rev-vdW-DF2 predicts that the band of the bend of SiH bonded to three Si (8 modes per cell) at the reacting site before the step Si-H* + SiCl4 → Si-SiCl3* + HCl on Si(100)-(2×1):H with one H bonded to each Si of every dimer (1.2 nm² supercell) (remark: not checked against measurements) has an infrared band strength per cell for out-of-plane polarisation of 0.9 km/mol.

r2SCAN+rVV10 predicts that the band of the C-C stretch of CH3 bonded to C (mixed with the N-C stretch of CH3 bonded to N; 2 modes per cell) at the reacting site after the step O-H* + Hf(NEtMe)4 → O-Hf(NEtMe)3* + HNEtMe on α-cristobalite SiO2(101) with 4.9 single silanols per nm² (1.6 nm² cell) (remark: not checked against measurements; the product may have lower forms) has an infrared band strength per cell for out-of-plane polarisation of 94 km/mol.